DFT results

| compound | space group | case | functional | remark | result |
|---|---|---|---|---|---|
| RhSbS | P213 | - | a model fitted to full electron-phonon transport (PBEsol, on bands fitted to HSE06's, with spin-orbit coupling) | not converged | best power factor with holes, as a mean over directions, by a model fitted to full matrix elements 49 μW/(cm K²) |
| SrNi2F6 | P-31m | - | HSE06 with independent particles | - | Abbe number on HSE06's bands 89.2; electronic permittivity by independent particles on HSE06's bands 2.13; absorption coefficient at 248 nm on HSE06's bands 0 per μm |
| TaSb3O8 | Pc | - | Boltzmann equation in the hybrid HSE06 | - | share of the lattice thermal conductivity that is tunnelling between modes at 300 K by the Boltzmann equation in HSE06 16.73 %; ratio of the lattice thermal conductivity in HSE06 at 300 K in the best direction to that in the worst 1.54; lattice thermal conductivity in HSE06 at 300 K in the worst direction 2.66 W/(m K); mean width of the phonons, as a share of their frequency, in HSE06 at 300 K 2.6 %; mean lattice thermal conductivity at 300 K by the Boltzmann equation in HSE06 3.36 W/(m K) |
| Lu4B3C4 | C2/m | - | r²SCAN | - | net moment 0.0 μB per atom |
| Bi2Sn2Te5(0001) surface | P-3m1 | - | r²SCAN | - | ionization potential 5.1 eV |
| Mg2CdTe3 | Cc | (13-3) surface | r2SCAN+rVV10 | - | surface energy 0.4 J/m² |
| FeVSbO6 | P42nm | - | r2SCAN+U | - | largest atomic moment 4.01 μB; magnetisation 0.00 T; lead of parallel spins over the best other order -27 meV per magnetic atom |
| Rb2GeTeO6 | R3 | - | G0W0@r2SCAN (with r2SCAN's spin-orbit coupling added) | - | theoretical least direct gap by G0W0 with spin-orbit coupling 5.78 eV; theoretical excess of the least direct gap over the band gap by G0W0 with spin-orbit coupling 0.19 eV |
| WSeCl3 | C2/m | - | HSE | - | volume 30 Å³ per atom |
| Sc4GaS3 | P63/mmc | spin-orbit: if heavy | r2SCAN with the coupling to phonons | - | Sommerfeld coefficient γ in r2SCAN, with any correction for spin-orbit coupling 15.65 mJ/(mol K²) |
| Ga5As3S3(0 1 0) surface | Cm | - | r2SCAN+rVV10 | - | ionization potential 5.9 eV |
| LiRhAl3 | Cmcm | - | r2SCAN+rVV10 | - | lowest optical vibration at Γ 96 cm⁻¹; highest vibration at Γ, without the longitudinal shift 500 cm⁻¹ |